compound	case	functional	remark	result
hydroxylated α-Al2O3(1-102), with 4.1 terminal OH and 4.1 bridging OH per nm²	recoil ejection of OH from the surface, outward momentum normal to the surface imparted to the entire OH moiety, attached via 1 O–Al bond with its O lying 0.75 Å beneath the topmost atom, 1.22 nm² simulation cell, 0 K	r2SCAN molecular dynamics	not checked against measurements	outward kinetic energy left to the OH once it has escaped (estimated after a recoil of 6.946 eV) 0.01 eV; outward kinetic energy left to the OH once it has escaped (estimated after a recoil of 7.328 eV) 0.42 eV; outward kinetic energy left to the OH once it has escaped (estimated after a recoil of 8.966 eV) 2.13 eV
hydroxylated monoclinic ZrO2(-111), with 4.5 bridging OH per nm²	recoil ejection of OH from the surface, kick along the outward normal to the group OH as a whole, which has 2 O-Zr bonds to the surface and whose O lies 0.39 Å below the highest atom, 1.33 nm² cell at 0 K	r2SCAN molecular dynamics	not checked against measurements	outward kinetic energy left to the OH once it has escaped (estimated after a recoil of 7.004 eV) 0.54 eV; outward kinetic energy left to the OH once it has escaped (estimated after a recoil of 8.175 eV) 1.66 eV